Computed values

[GGA-PBEsol] Ag2InLaSi (space group I4mm, No. 107): K_0 = 88 GPa
[GGA-PBEsol] TaVW2 (space group P2/m, No. 10): K_0 = 260 GPa
[GGA-PBEsol] CuSc2Sn (space group P4/mmm, No. 123): K_0 = 86 GPa
[PET-MAD-S 1.6 (machine-learned potential)] HfNbCN (space group P-6m2): K_0 = 256 GPa
[GGA-PBEsol] B3GaN4 (space group P3m1, No. 156): K_0 = 303 GPa
[GGA-PBEsol] AlMoNb2 (space group P42/mmc, No. 131): K_0 = 193 GPa
[PET-OMat-S (machine-learned potential)] PRuTa (space group F-43m, No. 216): K_0 = 194 GPa
[SevenNet-0+D3(BJ) (machine-learned potential)] LiO6ScSn2 (space group R3, No. 146): K_0 = 135 GPa
[HSE] AgAl2B6 (space group P6/mmm, No. 191): K_0 = 191 GPa
[PET-OMat-S (machine-learned potential)] ordered Mg1.5Zn0.5PtSi (space group P3m1, No. 156): K_0 = 104 GPa
[HSE] SrYZn2 (space group Fm-3m, No. 225): K_0 = 40 GPa
[PET-MAD-S 1.6 (machine-learned potential)] AlBaGa2Si (space group I4mm, No. 107): K_0 = 55 GPa
[MACE-MPA-0 (machine-learned potential)] HLiO3Y2 (space group Immm, No. 71): K_0 = 136 GPa
[PET-MAD-S 1.6 (machine-learned potential)] GaN6Sc2Y3 (space group P4/mmm, No. 123): K_0 = 163 GPa
[PET-OMat-S (machine-learned potential)] AgGa7 (space group Fm-3m, No. 225): K_0 = 55 GPa
[GGA-PBEsol] Li2RbSb (space group R3m, No. 160): K_0 = 17 GPa